Simulation summary

compound; space group; functional; remark; energy relative to the P422 order [meV/atom]
Ag3AuIn8; I4/m; BEEF-vdW; doubtful: it includes the strain energy of another functional's geometry; 0.259